SrPrScO4 (P212121) by HSE06 (remark: 4f levels left out) -> calculated least direct gap 5.65 eV, calculated band gap with spin-orbit coupling 5.62 eV
AgMg2InTe4 (I-42m) by r²SCANh -> calculated least direct gap 2.18 eV, density 4.80 g/cm³, energy above competing phases 6 meV/atom